Computed values

PBEsol with a finer k-mesh on r2SCAN+rVV10 geometries run on shorted capacitor of monoclinic (P21/c) HfO2 (001) between Si-ended CoSi2(001) electrodes, 8 cation planes thick, clamped to the polar phase's lattice, twofold axis a along the polar phase's long axis, fluorite-type CoSi2 strained to fit the film, abrupt single-domain model (remark: not checked against measurements; the electrode is strained by up to 5.6%) finished: E(capacitor) − E(same capacitor, polar film) = -36 meV per formula unit
r2SCAN meta-GGA run on cubic ZrN (space group Fm-3m), Ni_N defect, chemical-potential range limited by precipitation of the pure elements or by vacancies forming spontaneously, without other compounds as competing phases (remark: not checked against measurements) finished: heat of solution of bulk nickel at the Zr-rich limit = 1.37 eV, heat of solution of bulk nickel at the N-rich limit = 3.58 eV
r2SCAN ΔSCF on r2SCAN+rVV10 geometries run on clean Mo(110), N atom (bonded to H, C and N, and to Mo of the surface) of intact adsorbed benzotriazole, surface concentration Γ = 0.89 nm⁻² (remark: not checked against measurements) finished: core-level N 1s binding-energy shift (relative to N bonded to H, C and N in gaseous benzotriazole, after adding the adsorbate-free surface's work function) = -1.74 eV, initial-state part of the N 1s shift (relative to N bonded to H, C and N in gaseous benzotriazole, after adding the adsorbate-free surface's work function) = 1.06 eV, final-state (screening) part of the N 1s shift (relative to N bonded to H, C and N in gaseous benzotriazole, after adding the adsorbate-free surface's work function) = -2.80 eV
a collision-limit estimate on ωB97M(2)//PBE0-D3(BJ) run on gas-phase reaction AsMe2(OH) → AsMe2 + OH (remark: not checked against measurements) finished: common logarithm of an upper bound on the high-pressure-limit rate constant in s⁻¹ at 200 °C = -21.8, common logarithm of an upper bound on the high-pressure-limit rate constant in s⁻¹ at 300 °C = -14.9, common logarithm of an upper bound on the high-pressure-limit rate constant in s⁻¹ at 400 °C = -10.1
optB88-vdW//r2SCAN+rVV10 run on hydroxylated (-111) surface of monoclinic ZrO2, with 4.5 bridging OH groups per nm², reaction O-H* + MoOF4 → O-MoOF3* + HF, cell footprint 1.33 nm² (remark: r2SCAN+rVV10 missed its lab check on barriers; a lower path may exist; includes a rearrangement of the surface) finished: ΔE‡ (from the adsorbed state) = 0.79 eV
r2SCAN meta-GGA run on CdSe (space group P63mc), slip by 1/3[2-1-10] on (0001), in the shuffle set (remark: not checked against measurements) finished: γ_us (normal and lateral relaxation) = 422 mJ/m², fractional slip displacement at the energy maximum, with lateral as well as normal relaxation = 0.5
RPBE//r2SCAN+rVV10 run on bare Ir(111), reaction Ru(tmm)(CO)3 → C7H5O3Ru* + H* (by C-H scission; Ru(tmm)(CO)3 = tricarbonyl(trimethylenemethane)ruthenium), 1.02 nm² cell (remark: r2SCAN+rVV10 missed its lab check on barriers) finished: apparent barrier (transition state vs. separated reactants) = 0.01 eV
DFT (PBEsol) run on clean α-Al2O3(0001) surface, band of the C-H stretch of CH3 bonded to N (the 3rd highest in wavenumber of 3 such; 2 modes per cell) at the reacting site after the step SiMe3(NMe2) → SiMe3* + NMe2*, cell covering 1.4 square nanometres (remark: the product may have lower forms) finished: bond length averaged over the stretching bonds = 1.118 Å